DFT results

When the point defect Pb_Ge in cadmium germanium diphosphide chalcopyrite (1 of 8 replaced) is calculated with r2SCAN, the lattice constant a is 5.794 Å, the c-axis length is 10.97 Å, the ⟨d⟩ from the doped site to its 4 NNs is 2.580 Å and the volume change per atom is 2.386 %. We ran r2SCAN on the point defect S_P (site 2 of 2) in Ga2NP (space group P1) (1 of 8 replaced) and found that its lattice constant a is 3.540 Å, its b lattice parameter is 6.067 Å, its c-axis length is 6.126 Å, its ⟨d⟩ from the doped site to its 4 NNs is 2.389 Å and its volume change per atom is 0.588 %.